When the (110) surface of La4YCu5 in P4/mmm (5.0 Å film) is calculated with r2SCAN+SOC, the calculated energy gap is 0.0 eV.